{"formula": "O vacancy with added F near the amorphous Al₂O₃/amorphous In₃GaZn₂O₈ interface", "case": "at a depth of 6.7 Å in amorphous In₃GaZn₂O₈ from interface 2", "xc": "HSE06", "remark": "one site in one model; the defect moves or rebonds away from this site; a lower structure may be missing; includes a wider rearrangement of the stack; its depth differs with its charge; not checked against measurements", "binding energy (positive if bound) relative to interstitial F 5.9 Å into the amorphous In₃GaZn₂O₈, Fermi level at the VBM of amorphous In₃GaZn₂O₈ [eV]": 0.42, "binding energy of F relative to interstitial F at 5.9 Å into the amorphous In₃GaZn₂O₈, positive for bound, EF at the a-In₃GaZn₂O₈ midgap [eV]": 0.42, "F dissociation energy to interstitial F 5.9 Å into a-In₃GaZn₂O₈, EF at the CBM of a-In₃GaZn₂O₈ [eV]": 0.42}